Calculated properties

At the dielectric-dependent range-separated hybrid r2SCAN level, In replacing B next to a vacant N site in a free-standing h-BN monolayer (remark: the conduction band edge is a weakly bound state; such values missed their lab check) shows an E$_{CBM}$ - E(+/0) of 4.99 eV and an E$_{CBM}$ - E(0/−) of 2.94 eV.